Calculated properties

SnSi2Ge3 (No. 156), neutral silicon-on-germanium antisite defect (next to 4 Si), 24-atom supercell, referenced to the pure elements
functional: vdW-DF-C09
remark: doubtful: it includes the strain energy of another functional's geometry
formation energy E_f: 0.01 eV

SnSiO4 (No. 5)
functional: GGA-PBE
remark: doubtful: it includes the strain energy of another functional's geometry
E_form: -2.03 eV atom⁻¹

Mn2CoNi(110) surface (No. 123), 8.1 Å thick film
functional: PW91
remark: doubtful: it includes the strain energy of another functional's geometry
specific surface energy: 2.37 J/m^2

Sc3GaO6 (No. 146)
functional: PW91
remark: doubtful: it includes the strain energy of another functional's geometry
E_form: -3.13 eV atom⁻¹

RuIrGaAl (P4mm), (110) surface, 6.3 Å film
functional: GGA-PBEsol
work function Φ: 4.92 eV

PdNi2(001) surface (No. 15), 6.3 Å thick film
functional: GGA-PBEsol
calculated Eg: 0.00 eV

Cd3Hg3STe5 (No. 8)
functional: r²SCAN
calculated highest occupied to lowest unoccupied eigenvalue gap: 0.063 eV

SrPd3O4 (No. 223), phosphorus substitutional on oxygen, 1/16 substitution
functional: r²SCAN
density of states N(E) averaged over approximately EF ± 0.4 eV: 0.245 states/eV per atom

SO6I2 (No. 15)
functional: PBE+D3(BJ)
remark: doubtful
E_form: -0.86 eV atom⁻¹

Co2NiSi6 (No. 164), gallium substitutional on silicon (next to 4 Co), 1/24 substitution
functional: GGA-PBEsol
density of states N(E) averaged over approximately EF ± 0.4 eV: 0.291 states/eV per atom

L12-ordered PtFe3(111) surface, 4.3 Å thick film
functional: GGA-PBEsol
net spin moment: 2.35 μB per atom

CdMnSSe (R3m), (11-20) surface, 3.8 Å film
functional: LDA
remark: not the ground state
ionization energy: 4.86 eV

Ni(111) surface, 10.0 Å thick film
functional: ADP (force field)
specific surface energy: 2.00 J/m^2
observed: Ni (Fm-3m): mean surface energy 2.28 J/m²

Pt2CuAl6(10-10) surface (No. 164), 14.3 Å thick film
functional: GGA-PBEsol
remark: doubtful: it includes the strain energy of another functional's geometry
specific surface energy: 1.70 J/m^2

B1 CdO(110) surface, 10.0 Å thick film
functional: WC
specific surface energy: 1.33 J/m^2
observed: CdO (Fm-3m): mean surface energy 0.5 J/m² (rough surface enthalpy from heat of dissolution of powder, heat of solution calorimetry)

MgC2(001) surface (No. 139), 16.9 Å thick film
functional: LDA
calculated Eg: 1.87 eV

CdHgZnSe3 (P3m1), (11-20) surface, 10.5 Å film
functional: PW91
remark: doubtful: it includes the strain energy of another functional's geometry
specific surface energy: 0.19 J/m^2

Hf4Zr3IrSi8 (Pm)
functional: PET-OMat-S (machine-learned potential)
Hill shear modulus: 73.46 GPa
modulus of elasticity (Hill average): 189.2 GPa
highest Γ-point phonon frequency of the simulation cell: 403.3 1/cm
Poisson's ratio (Voigt–Reuss–Hill average): 0.288
longitudinal sound velocity vl (polycrystalline): 5.351 km s⁻¹
vt (polycrystal): 2.921 km s⁻¹

InGaZnO4 (No. 160), neutral vacancy on the indium sublattice, supercell of 28 atoms
functional: PBEsol+D3(BJ)
net spin magnetic moment per cell: 3 μB
largest local spin magnetic moment μ_spin: 0.310 μB

W6Mo (No. 12)
functional: EAM (force field)
volume per atom: 15.9 Å³ per atom

In2SeS (No. 31)
functional: HSE06@PBE
remark: doubtful
calculated maximum gap around the Fermi energy: 1.417 eV
calculated highest occupied to lowest unoccupied eigenvalue gap: 1.417 eV

SnSeS (No. 74)
functional: r²SCAN
incompressibility: 41 GPa

RuZnB4(110) surface (No. 25), 7.3 Å thick film
functional: GGA-PBE
mean distance to the closest neighbouring atom: 1.832 Å
film thickness t from the outermost nuclear positions: 5.566 Å
shortest interatomic distance: 1.618 Å

TaNbO5 (No. 6), titanium substitutional on niobium, 1/4 substitution
functional: LDA
remark: doubtful: it includes the strain energy of another functional's geometry
substitution energy: 0.97 eV

MgCd2Te3(11-20) surface (No. 156), 4.7 Å thick film
functional: HSE06@PBE
electron affinity χ: 3.15 eV

TiAl5 (No. 189)
functional: GGA-PBE
volume per atom: 16.5 Å³ per atom

tetragonal LiH2N, neutral vacancy on the nitrogen sublattice, supercell of 32 atoms
functional: r²SCAN
net spin magnetic moment per cell: 1 μB
largest local spin magnetic moment μ_spin: 0.074 μB

GaAlN2 (P3m1), (11-20) surface, 7.9 Å film
functional: PBE+D3(BJ)
ionization energy: 5.67 eV

GaAl3N3P (No. 156)
functional: GGA-PBE
Debye temperature from elastic wave velocities: 661.1 K

Ge2SbInS5 (No. 156)
functional: r2SCAN+SOC
remark: doubtful: it includes the strain energy of another functional's geometry
E_form: -0.33 eV atom⁻¹

H2MnO2 (No. 12)
functional: rev-vdW-DF2
unit-cell edge length a: 5.723 Å
unit cell dimension b: 3.317 Å
c lattice constant: 4.625 Å

In5AsSb4 (No. 160)
functional: GGA-PBE
unit-cell edge length a: 4.632 Å
c lattice constant: 56.70 Å